DFT results

formula, space group, theory, remark, result
GaKSi, P-6m2, DFT (r2SCAN), doubtful, electron effective mass 0.50 electron masses
Cd3MgS3Te, P3m1, DFT (r2SCAN), without LO-TO splitting, highest zone-center phonon 351 cm⁻¹